First-principles data

Ca4SnS5 in C2/m by r2SCAN meta-GGA → calculated least direct gap 2.36 eV
Rb3VTeSe3 in Pnma by r2SCAN+rVV10 → calculated least direct gap 1.43 eV
Sc3AsS3 in I4132 by HSE06 hybrid DFT → calculated least direct gap 0.81 eV, calculated band gap with spin-orbit coupling 0.74 eV
Mg2In2Se5 in R3m by HSE06 hybrid DFT → calculated least direct gap 1.07 eV
Li4Sn in P213 by r2SCAN+rVV10 → calculated least direct gap 0.60 eV
MgCd2O3 in C2/m by HSEsol → calculated least direct gap 2.09 eV, calculated band gap with spin-orbit coupling 1.87 eV, density 7.15 g/cm³, energy above competing phases 55 meV/atom
Li2ScHfN3 in P2/m by HSE06 hybrid DFT → calculated least direct gap 1.96 eV, calculated band gap with spin-orbit coupling 1.92 eV
MgZnSnO4 in Imma by HSE06 hybrid DFT → calculated least direct gap 3.94 eV